First-principles data

Within r2SCAN meta-GGA, an In atom (bonded to 5 O at 2.05 to 2.29 Å) in low-density a-InGaZnO4 model with ρ = 5.24 g·cm⁻³ (defect-free, quenched sample 2) (remark: such values missed their lab check, which had only other elements; a learned potential made the glass) is found to have a quadrupole coupling C_Q of ¹¹⁵In of -189 MHz and a field-gradient asymmetry η of 0.38.